A15 V3Sb (Pm-3n) / DFT (LDA) / formation energy: -0.26 eV per atom
zinc-blende CdS (F-43m, #216), -1% uniaxial strain along [001] / vdW-DF-cx / calculated band gap: 0.99 eV; vs observed: unstrained CdS (zincblende, F-43m): band gap = 2.53 eV
AlCu (P6/mmm, #191) / EAM (force field) / lowest optical phonon at the zone centre (negative if imaginary): -144.7 cm⁻¹
Ag2HfI6 (R-3, #148) / PET-OMat-S+D3(BJ) (machine-learned potential) / elastic constant C44: 6.91 GPa / Poisson's ratio (Hill average): 0.309
Ca2SiO4 (Pbam) / DFT-PBEsol (remark: doubtful: two programs disagree under PBEsol) / lowest optical phonon at the zone centre (negative if imaginary): -153.4 cm⁻¹
MgSiAsP (I212121) / PET-OMAD-S (machine-learned potential) / shear modulus (Hill average): 27.39 GPa / Young's modulus (Hill average): 72.21 GPa / highest zone-centre vibration of the computed cell: 460.0 cm⁻¹ / energy of mixing from MgSiP2 and MgSiAs2 in the I-42d structure: 3.049 meV/atom / Poisson's ratio (Hill average): 0.318 / longitudinal speed of sound in a polycrystal: 5.857 km/s
Ga7InSb8 (R3m, #160) / DFT (LDA) (remark: doubtful: it includes the strain energy of another functional's geometry) / formation energy: -0.11 eV per atom
hexagonal Sb2Te, +3% biaxial strain in the (0001) plane, other dimensions held / r2SCAN+D3(BJ) / density of states within about 0.2 eV of the Fermi level: 0.049 states/eV per atom / energy relative to the unstrained cell: 18.28 meV/atom / mean in-plane stress, positive in tension: 2.909 GPa
AuPt2 (C2/m), on the lattice of AuCu2 / DFT-PBEsol (remark: doubtful) / mean distance to the nearest neighbour: 2.597 Å / mean distance from the Pt site to its 12 nearest neighbours: 2.662 Å
CdHg2Te6Zn3 (P3m1, #156) / DFT-PBEsol (remark: without LO-TO splitting) / highest zone-center phonon: 188 cm⁻¹
Cd2Pt (Fm-3m, #225) / DFT-r2SCAN / volume: 21.6 Å³ per atom
Cd3Se4TeZn2 (Cm, #8) / DFT-r2SCAN / volume: 27.4 Å³ per atom